- F₆HfMg in Fm3̄m, holes: r2SCAN with spin–orbit coupling absolute Seebeck coefficient S(T = 900 K) at doping level N = 1e+18 cm⁻³ 900 μV/K, absolute Seebeck coefficient S(T = 900 K) at doping level N = 1e+19 cm⁻³ 702 μV/K, absolute Seebeck coefficient S(T = 900 K) at doping level N = 1e+20 cm⁻³ 504 μV/K, absolute Seebeck coefficient S(T = 900 K) at doping level N = 1e+21 cm⁻³ 305 μV/K
- SrNb6O16 in Amm2, holes: HSE06 with spin–orbit coupling absolute Seebeck coefficient S(T = 900 K) at doping level N = 1e+18 cm⁻³ 766 μV/K, absolute Seebeck coefficient S(T = 900 K) at doping level N = 1e+19 cm⁻³ 567 μV/K, absolute Seebeck coefficient S(T = 900 K) at doping level N = 1e+20 cm⁻³ 370 μV/K, absolute Seebeck coefficient S(T = 900 K) at doping level N = 1e+21 cm⁻³ 181 μV/K
- O₇STe₂ in Pmn2₁, holes: HSE06 with spin–orbit coupling absolute Seebeck coefficient S(T = 900 K) at doping level N = 1e+18 cm⁻³ 754 μV/K, absolute Seebeck coefficient S(T = 900 K) at doping level N = 1e+19 cm⁻³ 556 μV/K, absolute Seebeck coefficient S(T = 900 K) at doping level N = 1e+20 cm⁻³ 359 μV/K, absolute Seebeck coefficient S(T = 900 K) at doping level N = 1e+21 cm⁻³ 170 μV/K
- O₄SbTa in Pnna, holes: HSE06 with spin–orbit coupling absolute Seebeck coefficient S(T = 900 K) at doping level N = 1e+18 cm⁻³ 790 μV/K, absolute Seebeck coefficient S(T = 900 K) at doping level N = 1e+19 cm⁻³ 592 μV/K, absolute Seebeck coefficient S(T = 900 K) at doping level N = 1e+20 cm⁻³ 393 μV/K, absolute Seebeck coefficient S(T = 900 K) at doping level N = 1e+21 cm⁻³ 193 μV/K
- B₃Ca₄LiN₆ in Im3̄m, electrons: HSE06 with spin–orbit coupling absolute Seebeck coefficient S(T = 900 K) at doping level N = 1e+18 cm⁻³ -523 μV/K, absolute Seebeck coefficient S(T = 900 K) at doping level N = 1e+19 cm⁻³ -326 μV/K, absolute Seebeck coefficient S(T = 900 K) at doping level N = 1e+20 cm⁻³ -148 μV/K
- AgF₆InZn in P3̄1c, holes: HSE06 with spin–orbit coupling (remark: The holes are so heavy that they may hop rather than move in bands, which the calculation assumes) absolute Seebeck coefficient S(T = 900 K) at doping level N = 1e+18 cm⁻³ 863 μV/K, absolute Seebeck coefficient S(T = 900 K) at doping level N = 1e+19 cm⁻³ 665 μV/K, absolute Seebeck coefficient S(T = 900 K) at doping level N = 1e+20 cm⁻³ 466 μV/K, absolute Seebeck coefficient S(T = 900 K) at doping level N = 1e+21 cm⁻³ 266 μV/K
- cubic perovskite silver niobate, electrons: HSE06 with spin–orbit coupling absolute Seebeck coefficient S(T = 900 K) at doping level N = 1e+18 cm⁻³ -723 μV/K, absolute Seebeck coefficient S(T = 900 K) at doping level N = 1e+19 cm⁻³ -525 μV/K, absolute Seebeck coefficient S(T = 900 K) at doping level N = 1e+20 cm⁻³ -328 μV/K, absolute Seebeck coefficient S(T = 900 K) at doping level N = 1e+21 cm⁻³ -140 μV/K
- zinc metatitanate in R3̄c, electrons: r2SCAN with spin–orbit coupling absolute Seebeck coefficient S(T = 900 K) at doping level N = 1e+18 cm⁻³ -827 μV/K, absolute Seebeck coefficient S(T = 900 K) at doping level N = 1e+19 cm⁻³ -628 μV/K, absolute Seebeck coefficient S(T = 900 K) at doping level N = 1e+20 cm⁻³ -430 μV/K, absolute Seebeck coefficient S(T = 900 K) at doping level N = 1e+21 cm⁻³ -233 μV/K
- Br₂PdSe₆ in P1̄, electrons: HSE06 with spin–orbit coupling absolute Seebeck coefficient S(T = 900 K) at doping level N = 1e+18 cm⁻³ -745 μV/K, absolute Seebeck coefficient S(T = 900 K) at doping level N = 1e+19 cm⁻³ -547 μV/K, absolute Seebeck coefficient S(T = 900 K) at doping level N = 1e+20 cm⁻³ -349 μV/K, absolute Seebeck coefficient S(T = 900 K) at doping level N = 1e+21 cm⁻³ -150 μV/K
- TlInS2-III in P63/mmc, electrons: HSE06 with spin–orbit coupling absolute Seebeck coefficient S(T = 900 K) at doping level N = 1e+18 cm⁻³ -427 μV/K, absolute Seebeck coefficient S(T = 900 K) at doping level N = 1e+19 cm⁻³ -353 μV/K, absolute Seebeck coefficient S(T = 900 K) at doping level N = 1e+20 cm⁻³ -170 μV/K
- AgCuF₂Se₂Sr₂ in P4̄m2, holes: r2SCAN with spin–orbit coupling absolute Seebeck coefficient S(T = 900 K) at doping level N = 1e+18 cm⁻³ 733 μV/K, absolute Seebeck coefficient S(T = 900 K) at doping level N = 1e+19 cm⁻³ 535 μV/K, absolute Seebeck coefficient S(T = 900 K) at doping level N = 1e+20 cm⁻³ 338 μV/K, absolute Seebeck coefficient S(T = 900 K) at doping level N = 1e+21 cm⁻³ 149 μV/K
- orthorhombic barium metasilicate, electrons: r2SCAN with spin–orbit coupling absolute Seebeck coefficient S(T = 900 K) at doping level N = 1e+18 cm⁻³ -534 μV/K, absolute Seebeck coefficient S(T = 900 K) at doping level N = 1e+19 cm⁻³ -337 μV/K, absolute Seebeck coefficient S(T = 900 K) at doping level N = 1e+20 cm⁻³ -157 μV/K